Computed values

r2SCAN predicts that Al4GeSb2Se (space group I-42m) (on the lattice of Ga4GeSb2Se) has an avg. NN distance r_NN of 2.520 angstrom and a ⟨d⟩ from the Al site to its 4 NNs of 2.578 angstrom.
r2SCAN gives AlNi₄Ca₄ (space group No. 12) (biaxially strained by +1.5% in the (010) plane, cell otherwise fixed) an avg. NN distance r_NN of 2.603 angstrom, a minimum first-shell distance around Ni of 2.326 angstrom and a maximum distance from Ni to its first-shell neighbors of 2.644 angstrom.